Simulation summary

Task: estimate the r²SCAN result for K₄Ga₃BC₄ (No. 44).
Answer: avg. distance from Ga to its 3 NNs 1.977 Å